Computed values

Crystal, Symmetry, System, Theory, Remark, Atomic volume [Å3/atom]
ordered SrS₀.₅Se₀.₅, R3̄m, -, r2SCAN, -, 29.3
TiNb₃C₂N₂, I4/mmm, -, PBEsol, -, 10.5
Heusler MnPd₂In, -, -, PBEsol, -, 15.7
SrMg₂As₂, I4/mmm, -, PBEsol, -, 23.8
Hf₂AlSi₂, Immm, -, PET-MAD-S 1.6 (machine-learned potential), -, 16.5
NaSbN₂, R3̄m, -, PBEsol, -, 12.6
Mn₃Pt₂, P4/mmm, -, PET-OMat-S (machine-learned potential), not the ground state, 14.6
Ti₃MnFe₂, P4/mmm, at 2 GPa, PET-OMat-S (machine-learned potential), -, 12.8
Na5BiF8, C2/m, -, SevenNet-0 (machine-learned potential), -, 16.4
SrHgSi, P6₃/mmc, -, HSE12s, -, 26.4
Ti₄N₃, Cmmm, -, PBEsol, -, 10.5
Pd2Pt3Ag4, Fmm2, -, HISS, -, 16.0
ordered In₀.₅Ga₀.₅P₀.₅Sb₀.₅, P222₁, -, r2SCAN, -, 27.2
Rh₇Pt, Fm3̄m, -, MS2, -, 13.6
Li₂PtO₃, C2/m, at 10 GPa, r2SCAN, -, 8.6
Ag₂SiS₃, Cc, at 8 GPa, PET-OMAD-S+D3(BJ) (machine-learned potential), -, 16.8
In4N3As, Pm, -, GFN1-xTB (tight binding), -, 19.3
ordered NaInSe₁.₅Te₀.₅, C2, -, HSE06, -, 32.5
ordered In₀.₅Ga₀.₅S₀.₇₅Se₀.₂₅, P3m1, at 3 GPa, rVV10, -, 23.8
ordered Ga₀.₂₅Al₀.₇₅P₀.₅Sb₀.₅, P4̄m2, -, PET-MAD-S 1.6 (machine-learned potential), -, 24.5
LaAuSe2, Pnnm, -3% biaxial strain in the (010) plane, HSE06, -, 28.2
Ir₂PtNi, I4̄m2, -, BEEF-vdW, -, 14.1
ordered Zr₂Ge₀.₅Si₀.₅, I422, -, r2SCAN, -, 19.7
Sc₂AsTe, R3m, -, PBEsol, -, 22.1